{"compound": "Ti diffusion along the Σ7 (321)[-111] symmetric tilt grain boundary in fcc Rh", "method": "r2SCAN", "remark": "this method missed its lab check", "migration energy of the Ti–vacancy pair on Rh sites along [-111] [eV]": 0.94, "migration energy of the Ti–vacancy pair on Rh sites along [1-45] [eV]": 1.02, "migration energy of the Ti interstitial or interstitialcy along [-111] [eV]": 1.37, "migration energy of the Ti interstitial or interstitialcy along [1-45] [eV]": 1.37}